Simulation summary

hexagonal CoSiTi(10$\bar{1}$0) surface [P$\bar{6}$2m], t$_{film}$ = 10.4 Å by DFT-PBE => average nearest-neighbour interatomic distance 2.412 Å, film thickness measured between the outermost atomic centers 9.314 Å, minimum atomic pair distance r$_{min}$ 2.299 Å
B3 OZn(110) surface, t$_{film}$ = 11.5 Å by DFT-PBE => average nearest-neighbour interatomic distance 1.961 Å, film thickness measured between the outermost atomic centers 9.832 Å, minimum atomic pair distance r$_{min}$ 1.878 Å
SrZn2Sb2 [P-3m1], (10-11) surface, 6.9 Å film by DFT-PBEsol => average nearest-neighbour interatomic distance 2.729 Å, film thickness measured between the outermost atomic centers 6.829 Å, minimum atomic pair distance r$_{min}$ 2.561 Å
beta-GaS [P6$_{3}$/mmc], atomically thin sheet, 4L by PBE+D3(BJ) => average nearest-neighbour interatomic distance 2.356 Å, thickness between the outermost atoms 27.94 Å, average interlayer distance d 7.759 Å
hexagonal AlTi(11$\bar{2}$0) surface [P$\bar{6}$m2], t$_{film}$ = 7.2 Å by DFT-PBE => average nearest-neighbour interatomic distance 2.752 Å, film thickness measured between the outermost atomic centers 5.569 Å, minimum atomic pair distance r$_{min}$ 2.711 Å
orthorhombic Hg$_{2}$O$_{4}$Si [Fddd], atomically thin sheet, 2L by PBE+D3(BJ) => average nearest-neighbour interatomic distance 1.753 Å, thickness between the outermost atoms 5.011 Å, average interlayer distance d 3.109 Å
Ti3CN2 [P-3m1], (10-10) surface, 10.4 Å film by DFT-PBEsol => average nearest-neighbour interatomic distance 2.005 Å, film thickness measured between the outermost atomic centers 9.131 Å, minimum atomic pair distance r$_{min}$ 1.882 Å
GeSSe [P3m1], sheet, 3 layers by PBE+D3(BJ) => average nearest-neighbour interatomic distance 2.478 Å, thickness between the outermost atoms 14.62 Å, average interlayer distance d 5.857 Å